compound & space group & theory & result \\
\hline
AgZr6N4 & Cmcm & DFT (r2SCAN) & lightness (L*) 79; a* 0.00; colour coordinate b* 6; C* (CIELAB color) 6 \\
Zr8C4O & P-4m2, No. 115 & DFT (r2SCAN) & average Bader volume of Zr 16.6 Å^3; average Bader volume of C 15.2 Å^3; average Bader volume of O 12.0 Å^3 \\
Sr2AgAuO4 & C2/m, No. 12 & DFT (r2SCAN) & modulus of elasticity in shear 33.6 GPa; elastic modulus (E) 89.9 GPa; lateral contraction ratio ν 0.34; density 7.23 g/cm3; bulk modulus −V(∂P/∂V) 91.2 GPa; universal anisotropic index 0.71 \\
Zr2Ta3W & R-3m, No. 166 & DFT (r2SCAN) & reflectivity (450 nm) 59 %; reflectivity (550 nm) 58 %; reflectivity (633 nm) 54 %; reflectivity (650 nm) 54 % \\
Er3BeCrS7 & P6_3, No. 173 & DFT (r2SCAN) & average Er Bader charge 1.99 e; average Be Bader charge 1.68 e; average Cr Bader charge 1.35 e; average S Bader charge -1.28 e \\
V2MnIr2CuAl2 & P-4m2, No. 115 & DFT (r2SCAN) & mean atomic volume 13.4 Å^3/atom \\
K2Mo2O5(C2O4)2·2H2O & P21/c & r²SCAN+U+rVV10 & average Bader volume of K 19.2 Å^3; average Bader volume of Mo 9.2 Å^3; average Bader volume of H 1.6 Å^3; average Bader volume of C 5.3 Å^3; average Bader volume of O 16.5 Å^3 \\
MoNi4Pt5 & P4/mmm & DFT (r2SCAN) & E_f -0.17 eV per atom \\